Calculated properties

When a Si atom (bonded to 3 H, and to 2 Cu of the surface) of intact adsorbed Si2H6 on clean Cu(111) surface (1.14 nm⁻² coverage) is calculated with RPBE ΔSCF on r2SCAN+rVV10 geometries (remark: not checked against measurements; partly dissociated, with a bond stretched by over 18%; at best metastable, as a reacted form is lower), the Si 2p3/2 CLS (reference: Si bonded to 3 H and Si in Si2H6 gas, adsorbate-free surface WF added) is -2.13 eV.
We ran DFT-HSE06 on a Si interstitial in 4H-SiC (lowest-energy structure taken separately for each charge) (remark: not checked against measurements) and found that its algebraically smallest eigenvalue of Pij, the elastic dipole tensor, in the -2 charge state with EF at the valence-band edge (positive if the crystal expands) is 17.2 eV, its intermediate principal double-force moment of the defect (elastic dipole, positive = expansive), charge -2, Fermi level at the top of the valence band is 28.1 eV and its elastic dipole tensor, max. principal value (q = -2, EF at VBM, > 0 for expansion) is 46.9 eV.
We ran PBE0-D3(BJ) on gaseous Hf(NMe2)4 and found that its d(Hf-N), centre to ligand is 2.037 Å, its central Hf atomic charge from intrinsic atomic orbitals is 1.38 e and its atoms-in-molecules (AIM) charge of the central Hf atom is 2.45 e.
When an O atom (bonded to 3 In and 1 Zn; 2.94 Å from the defect) at interstitial H (charge +1; as a hydroxyl; nearest metals Ga at 2.3 Å, Zn at 2.5 Å, Zn at 2.5 Å, In at 2.6 Å and Zn at 2.7 Å) in am-InGaZnO4 is calculated with DFT-r2SCAN (remark: not checked against measurements; a learned potential made the glass; without the cell's charged background, about 0.2 eV higher per unit of positive charge; with the core hole its sign may differ), the initial-state oxygen 1s core-electron binding energy minus its mean value in the film without defects is -0.05 eV and the initial-state chemical shift of the O 1s XPS binding energy from the same atom's defect-free value is 0.27 eV.